Simulation summary

Ra2LuSbO6 [Fm-3m], Ba substituting for Ra, 25% Ba / DFT-HSE06 / lattice constant a: 8.422 Å / mean distance from the doped site to its 12 nearest neighbours: 2.968 Å / change in volume per atom: -0.760 %
InGa4Al3N8 [P3m1] / DFT-r2SCAN / lattice constant a: 3.196 Å / lattice constant c: 20.86 Å
trilayer nickelate La438, cobalt incorporated on the nickel sublattice (Co_Ni) (site 2 of 2), sublattice concentration 1/6 / DFT-r2SCAN / lattice constant a: 3.976 Å / lattice constant c: 26.06 Å / mean distance from the doped site to its 4 nearest neighbours: 1.983 Å / change in volume per atom: 0.666 %
TiTaC2 [P4mm], Nb substituting for Ta (site 1 of 3), 1 in 12 / DFT-r2SCAN / lattice constant a: 3.117 Å / lattice constant c: 13.18 Å / mean distance from the doped site to its 6 nearest neighbours: 2.223 Å / change in volume per atom: 0.059 %
anti-Th3P4-type Gd4Sb3, phosphorus incorporated on the antimony sublattice (P_Sb), sublattice concentration 1/12 / DFT-PBEsol / lattice constant a: 9.126 Å / mean distance from the doped site to its 8 nearest neighbours: 3.044 Å / change in volume per atom: -1.768 %
tantalum diboride [P-3m1], aluminum incorporated on the tantalum sublattice (Al_Ta), sublattice concentration 1/18 / DFT-r2SCAN / lattice constant a: 3.079 Å / lattice constant c: 3.319 Å / mean distance from the doped site to its 12 nearest neighbours: 2.399 Å / change in volume per atom: -0.376 %
Y3ScIn4N8 [Cm], titanium incorporated on the indium sublattice (Ti_In) (site 3 of 4), sublattice concentration 1/8 / DFT-r2SCAN / lattice constant a: 21.75 Å / lattice constant b: 3.344 Å / lattice constant c: 5.773 Å / mean distance from the doped site to its 6 nearest neighbours: 2.251 Å / change in volume per atom: -1.241 %
LaCuHf2N4 [Cmcm] / DFT-r2SCAN / lattice constant a: 3.302 Å / lattice constant b: 10.96 Å / lattice constant c: 11.21 Å
Ga3AlBAs5 [Cm] / DFT-r2SCAN / lattice constant a: 12.86 Å / lattice constant b: 3.874 Å / lattice constant c: 9.530 Å
SrYGa4 [I-4m2], scandium incorporated on the strontium sublattice (Sc_Sr), sublattice concentration 1/5 / DFT-r2SCAN / lattice constant a: 4.212 Å / lattice constant c: 14.95 Å / mean distance from the doped site to its 12 nearest neighbours: 3.142 Å / change in volume per atom: -2.915 %
Hf2S [P-3m1], Zr substituting for Hf, 1 in 18 / DFT-r2SCAN / lattice constant a: 3.434 Å / lattice constant c: 5.689 Å / mean distance from the doped site to its 3 nearest neighbours: 2.601 Å / change in volume per atom: 0.290 %
VO2 [Cmcm] / DFT-r2SCAN / lattice constant a: 5.610 Å / lattice constant b: 8.282 Å / lattice constant c: 6.091 Å / density: 3.893 g/cm³ / mean distance to the nearest neighbour: 1.760 Å / mean distance from V to its 4 nearest neighbours: 1.861 Å [expt.: VO2 (monoclinic, P21/c): density 4.65 g/cm³ (X-ray density)]